Computed values

1. tetragonal Nb4RbO6 (P4/mmm): DFT-r2SCAN nearest neighbours (Nb–O) 2.01 Å, nearest neighbours (Rb–O) 2.93 Å
2. Mn3P2 (Pnma): DFT-r2SCAN formation energy -0.55 eV/atom